Q: What does DFT-r2SCAN give for the neutral point defect V_{Si} (site 2 of 5) in ordered Sn0.375Si0.625 (space group Pm) (tin-rich, 32 atoms/cell)?
A: The energy of formation is 2.13 eV.

Task: estimate the HSE12 result for a (11-20) film of KScSe2 (about 14 Å thick (on the ordered crystal's own axes)).
Answer: theoretical minimum direct band gap 2.763 eV

Q: What does AM05 give for the point defect Cu_{Mn} in MnCo3Se4 (space group P-43m) (substitution level 1/4)?
A: The density of states within about 0.4 eV of the Fermi energy is 0.946 states/eV per atom.

Q: What does r2SCAN+SOC give for the (100) surface plane of Hf2Ta3VC6 (space group C2/m) (slab thickness = 14.1 Å) (remark: doubtful: it includes the strain energy of another functional's geometry)?
A: The surface energy per unit area is 3.64 J m⁻².

Task: estimate the WC result for the (10-10) surface plane of Ru2RhAl3 (space group P-3m1) (slab thickness = 7.3 Å).
Answer: density of states within about 0.2 eV of the Fermi energy 0.671 states/eV per atom

Task: estimate the DFT-r2SCAN result for Cd2Mg5ZnTe8 (space group Amm2).
Answer: harmonic mean of the directional hole effective masses 0.367 m₀ and energy relative to the composition-weighted average of CdZn3Te4 and CdMg3Te4 in their Pmm2 forms 5.091 meV per atom

Task: estimate the r2SCAN+D3(BJ)-ATM result for the (100) surface plane of AgCd2AlSe4 (space group I-42m) (slab thickness = 6.0 Å) (remark: doubtful: it includes the strain energy of another functional's geometry).
Answer: surface energy per unit area 0.67 J m⁻²

Task: estimate the DFT-r2SCAN result for the (100) surface plane of Sc2Ni2Si (space group Immm) (slab thickness = 5.8 Å).
Answer: mean nearest-neighbour distance 2.450 Å, geometric slab thickness excluding atomic radii 3.952 Å and minimum nearest-neighbour distance 2.255 Å

Task: estimate the r2SCAN+D3(BJ)-ATM result for the point defect Hg_{Zn} in MgCdZn2S4 (space group I-42m) (substitution level 1/8).
Answer: substitution energy E_sub 1.55 eV

Q: What does r2SCAN+D3(BJ) give for a sheet of TaWMo3S10 (space group Cm) (2-layer-thick film)?
A: The cleavage energy Ecl is 0.51 J m⁻².

Q: What does DFT-r2SCAN give for the (110) surface plane of Ga2SiSe (space group I-42d) (slab thickness = 4.0 Å)?
A: The ionization energy is 5.47 eV.

Q: What does DFT-HSE06 give for Be4CdTe5 (space group I-4m2)?
A: The formation enthalpy is -0.48 eV per atom.

Task: estimate the DFT-PBEsol result for the point defect Mn_{Fe} in Rh2O3(II)-type Fe2O3 (space group Pbcn) (substitution level 1/16) (remark: doubtful: the cell isn't fully relaxed).
Answer: substitution energy E_sub -0.89 eV

Task: estimate the optB88-vdW result for the point defect Pb_{Tl} in Rb2NaTlF6 (space group Fm-3m) (substitution level 1/4) (remark: doubtful: it includes the strain energy of another functional's geometry).
Answer: substitution energy E_sub -0.48 eV

Q: What does HSE06+D3 give for a sheet of CaOBr (space group C2/m) (1L)?
A: The EA is 3.46 eV.

Task: estimate the OFR2 result for the (110) surface plane of Ag3In2Sn2 (space group C2/m) (slab thickness = 9.0 Å).
Answer: density of states within about 0.2 eV of the Fermi energy 0.373 states/eV per atom